DFT results

Within r2SCAN, Mg₂Ni (I4/mcm) is found to have a dip position in the reflection spectrum of 530 nm and a dip reflectance of 52 %.

Within r2SCAN, Cr₂TeSe₂ (Immm) is found to have a dip position in the reflection spectrum of 600 nm and a dip reflectance of 35 %.